DFT results

crystal; space group; system; experiment; functional; remark; specific surface energy [J/m²]
Al₃Ge₂Mg₃Pd (10-10) surface; P-62m, #189; t_film = 5.8 Å; -; HSE06; doubtful: it includes the strain energy of another functional's geometry; 1.03
IrPZr₂ (010) surface; P2₁/m, #11; t_film = 3.8 Å; -; SG4; doubtful: it includes the strain energy of another functional's geometry; 2.13
C₂N₃Zr₅ (110) surface; I4/mmm, #139; t_film = 9.2 Å; -; HSE06; doubtful: it includes the strain energy of another functional's geometry; 1.51
Pt5NiGe3; Amm2; (010) surface, 17.3 Å film; -; WC; doubtful: it includes the strain energy of another functional's geometry; 1.52
In₃Ti₂ (100) surface; P4/m, #83; t_film = 10.1 Å; -; r2SCAN; -; 1.27
CdInPSe (11-20) surface; R3m, #160; t_film = 8.4 Å; -; PBEsol; -; 0.50
BaGaZn₃ (100) surface; I4mm, #107; t_film = 6.7 Å; -; LDA; doubtful: it includes the strain energy of another functional's geometry; 0.89
MoNi₃ (10-10) surface; P6₃/mmc, #194; t_film = 8.7 Å; -; EAM (force field); -; 1.75
Ca₂Rh (101) surface; I4/mcm, #140; t_film = 11.5 Å; -; TM; doubtful: it includes the strain energy of another functional's geometry; 0.89
InN₃Sc₂ (001) surface; Cmcm, #63; t_film = 4.5 Å; -; LDA; doubtful: it includes the strain energy of another functional's geometry; 1.27
ordered Mg₂.₅Zn₀.₅Ga₂ (110) surface; P4/mmm, #123; t_film = 9.3 Å; -; LDA; doubtful: it includes the strain energy of another functional's geometry; 0.77
Li2NbO3; C2/m; (010) surface, 4.4 Å film; -; SevenNet-0 (machine-learned potential); -; 1.58
gamma-CsPbI3; Pnma; (001) surface, 8.8 Å film; -; LDA; doubtful: it includes the strain energy of another functional's geometry; 0.16
rocksalt CrN (001) surface; -; t_film = 6.1 Å; -; PBEsol; not the ground state; 0.95
Au₂Mg₄Sn (0001) surface; R-3m, #166; t_film = 7.7 Å; -; HSE06; doubtful: it includes the strain energy of another functional's geometry; 0.75
tetragonal rutile O₂V (110) surface; -; t_film = 12.8 Å; -; r2SCAN; -; 0.34
Ag₂GeS₃ (001) surface; P2₁/c, #14; t_film = 11.7 Å; -; r2SCAN; -; 0.18
Au₄Cu (001) surface; I4/mmm, #139; t_film = 9.7 Å; Cu0.2Au0.8 (alloy): mean surface energy 1.14 J/m² (1123 K); HSE06; doubtful: it includes the strain energy of another functional's geometry; 0.94
Co₃NiPt₄ (100) surface; I4/mmm, #139; t_film = 3.8 Å; -; EAM (force field); -; 2.63
FeSi₂Ti₂ (010) surface; C2/m, #12; t_film = 7.5 Å; -; mBEEF; doubtful: it includes the strain energy of another functional's geometry; 2.33
Cd₃Gd (10-10) surface; P6₃/mmc, #194; t_film = 11.4 Å; -; r2SCAN; -; 0.95
S₂SeY₄ (11-20) surface; R-3m, #166; t_film = 5.8 Å; -; HSE06; doubtful: it includes the strain energy of another functional's geometry; 1.04
SrMgAl4; P6/mmm; (10-10) surface, 4.0 Å film; -; PBEsol; -; 1.08
MoSnTi (110) surface; I4/mmm, #139; t_film = 4.4 Å; -; HSE06; doubtful: it includes the strain energy of another functional's geometry; 1.69